Computed values

- CdAg2GeSeTe3 in Cm, (010) facet, film thickness 4.4 Å: HSE06 hybrid DFT calculated band gap Eg 2.1 eV
- Hf4C2SbTe in P-6m2, Si incorporated on the C sublattice, sublattice concentration 1/8: rVV10 substitution energy E_sub 1.6 eV
- NiPuC2 in Amm2, (010) facet, film thickness 9.0 Å: GGA-PBEsol calculated band gap Eg 0.0 eV
- Co3NiSi4 in P4/mmm, Fe substituting for Co (site 3 of 3), 16.7% Fe: LAK D(E) averaged from about 0.4 eV below to about 0.4 eV above EF 0.320 states/eV per atom, spin polarization P close to the Fermi level -34.42 %, total magnetization of the cell 5.418 μ_B, maximum local spin moment 1.523 μ_B
- GaRuCrV in F-43m: rev-vdW-DF2 (remark: doubtful) magnetization M 0.5 μ_B/atom
- In5YLa4 in P4/mmm, (110) facet, film thickness 8.1 Å: GGA-PBEsol (remark: doubtful: the cell's symmetry or starting geometry may have kept it from a lower structure) D(E) averaged from about 0.2 eV below to about 0.2 eV above EF 1.417 states/eV per atom
- rhombohedral CrCl3 in R-3, sheet, 2 layers: r2SCAN+rVV10 E_vac − E_VBM 7.4 eV
- LaPtSn in P31m, Al substituting for Sn, 1 in 9: PET-OMat-S (machine-learned potential) substitution energy E_sub 0.0 eV